Cd substituting for Hf (Cd_{Hf}) in monoclinic hafnium(IV) oxide was studied in HSE06, where its distance from the Cd atom to its nearest neighbour, O (charge -2) equals 2.16 Å and its displacement of the Cd atom from the lattice site (charge -2) equals 0.07 Å.